[r2SCAN+rVV10] KGeVCl₆ (space group P312, #149) (remark: doubtful): directionally averaged hole effective mass (harmonic mean) = 3.013 m_0
[r2SCAN meta-GGA] Tl₂HgSnS₄ (space group C2, #5): directionally averaged hole effective mass (harmonic mean) = 0.608 m_0
[DFT (PBEsol)] Cs₂HfCl₅I (space group I4mm, #107): directionally averaged hole effective mass (harmonic mean) = 0.898 m_0, polycrystalline shear modulus in the Voigt-Reuss-Hill approximation = 5.91 GPa, modulus of elasticity (Hill average) = 14.92 GPa, elastic stiffness coefficient c11 = 19.83 GPa, elastic stiffness coefficient c12 = 5.42 GPa, elastic stiffness coefficient c13 = 7.41 GPa
[DFT-LDA] Hg2Zn8S2Te3Se5 (space group C2): directionally averaged hole effective mass (harmonic mean) = 0.170 m_0, formation energy referenced to the I-4m2 phases of HgZn₄SSe₄ and HgZn₄STe₄ = 11.79 meV per atom
[DFT (PBEsol)] ZrTi2Pd4Sb4 (space group I-42m) (remark: doubtful): directionally averaged hole effective mass (harmonic mean) = 0.814 m_0
[DFT (PBEsol)] Fr₄Na₃AgS₄ (space group C2/m, #12): directionally averaged hole effective mass (harmonic mean) = 1.126 m_0, formation energy referenced to the Cmcm phases of FrAgS and FrNaS = -3.364 meV per atom
[DFT (PBEsol)] GeHfO₃ (space group R3m, #160): directionally averaged hole effective mass (harmonic mean) = 1.388 m_0, polycrystalline shear modulus in the Voigt-Reuss-Hill approximation = 46.24 GPa, modulus of elasticity (Hill average) = 123.5 GPa, elastic stiffness coefficient c11 = 246.2 GPa, elastic stiffness coefficient c12 = 139.9 GPa
[DFT (PBEsol)] Rb₂KAg₃C₆ (space group C2/m, #12): directionally averaged hole effective mass (harmonic mean) = 0.963 m_0, polycrystalline shear modulus in the Voigt-Reuss-Hill approximation = 14.96 GPa, modulus of elasticity (Hill average) = 38.68 GPa, frequency of the highest optical mode at Γ in the computed cell = 1979 cm⁻¹, formation energy referenced to the P4/mmm phases of KAgC₂ and RbAgC₂ = 2.442 meV per atom, Voigt-Reuss-Hill Poisson ratio ν_VRH = 0.293
[r2SCAN meta-GGA] Cd5SeTe4 (space group I-4m2): directionally averaged hole effective mass (harmonic mean) = 0.219 m_0
[BEEF-vdW] Ga2Si2O7 (space group P21/c) (remark: doubtful): directionally averaged hole effective mass (harmonic mean) = 5.000 m_0
[r2SCAN+D3(BJ)] β-InSe, ultrathin sheet, 2 layers: directionally averaged hole effective mass (harmonic mean) = 3.136 m_0
[HLE17] Ca3Mg6Sb2PAs3 (space group P31m): directionally averaged hole effective mass (harmonic mean) = 0.334 m_0
[TASK] HgVO₃ (space group P-1, #2) (remark: doubtful): directionally averaged hole effective mass (harmonic mean) = 0.980 m_0
[r2SCAN+rVV10] In₄Al₄Se₇S (space group Pm, #6): directionally averaged hole effective mass (harmonic mean) = 0.809 m_0, formation energy referenced to the Pnma phases of InAlS₂ and InAlSe₂ = -1.977 meV per atom
[r2SCAN+D3(BJ)] As2O3 (space group C2), sheet, 3 layers: directionally averaged hole effective mass (harmonic mean) = 1.080 m_0
[GLLB-SC] Sr₄SeSI₄ (space group C2/m, #12): directionally averaged hole effective mass (harmonic mean) = 0.838 m_0
[HSE06 hybrid DFT] BaSeP₂O₈ (space group C2/m, #12) (remark: doubtful): directionally averaged hole effective mass (harmonic mean) = 2.679 m_0
[r2SCAN+D3(BJ)-ATM] Rb₂CdFCl₃ (space group Immm, #71): directionally averaged hole effective mass (harmonic mean) = 1.134 m_0
[DFT (PBEsol)] Pb₆TeSe₃Br₄ (space group P1, #1): directionally averaged hole effective mass (harmonic mean) = 0.480 m_0, formation energy referenced to the C2/m phases of Pb₃Te₂Br₂ and Pb₃Se₂Br₂ = 3.761 meV per atom
[AK13] Rb₂CaH₄ (space group I4/mmm, #139): directionally averaged hole effective mass (harmonic mean) = 3.943 m_0
[r2SCAN meta-GGA] Zn₃SeTe₂ (space group P6₃mc, #186): directionally averaged hole effective mass (harmonic mean) = 0.276 m_0
[DFT-LDA] SrCaY₄O₈ (space group Amm2, #38) (remark: doubtful): directionally averaged hole effective mass (harmonic mean) = 1.335 m_0
[r2SCAN+D3(BJ)] Sn3Se2S4 (space group P-1), sheet, 2 layers (remark: doubtful): directionally averaged hole effective mass (harmonic mean) = 0.481 m_0
[r2SCAN meta-GGA] NaSbSeS (space group P2/m, #10) (remark: doubtful): directionally averaged hole effective mass (harmonic mean) = 0.846 m_0
[r2SCAN+D3(BJ)] SrO4Cl2 (space group Ccce), sheet, 2 layers: directionally averaged hole effective mass (harmonic mean) = 3.091 m_0
[r2SCAN+D3(BJ)] Mo5S3Se7 (space group Cm), sheet, 2 layers: directionally averaged hole effective mass (harmonic mean) = 1.249 m_0
[DFT (PBEsol)] ordered Ba₀.₇₅Sr₀.₂₅O (space group Amm2, #38): directionally averaged hole effective mass (harmonic mean) = 1.924 m_0, frequency of the highest optical mode at Γ in the computed cell = 404.5 cm⁻¹
[r2SCAN meta-GGA] In₂ZrCl₆ (space group C2/m, #12) (remark: doubtful): directionally averaged hole effective mass (harmonic mean) = 0.969 m_0
[TASK] Ge6As4SbP (space group Cm): directionally averaged hole effective mass (harmonic mean) = 0.311 m_0
[DFT (PBEsol)] Li₂SiTeSe₂ (space group Cmc2₁, #36): directionally averaged hole effective mass (harmonic mean) = 0.487 m_0, polycrystalline shear modulus in the Voigt-Reuss-Hill approximation = 11.43 GPa, modulus of elasticity (Hill average) = 30.30 GPa, frequency of the highest optical mode at Γ in the computed cell = 453.0 cm⁻¹, Voigt-Reuss-Hill Poisson ratio ν_VRH = 0.326, longitudinal sound speed in the polycrystalline material = 3.466 km/s
[optB88-vdW] Bi₄SnSiO₁₀ (space group Cm, #8): directionally averaged hole effective mass (harmonic mean) = 1.436 m_0
[DFT (PBEsol)] ordered Cs₀.₂Rb₀.₈Br (space group I4/mmm, #139) (remark: doubtful): directionally averaged hole effective mass (harmonic mean) = 1.500 m_0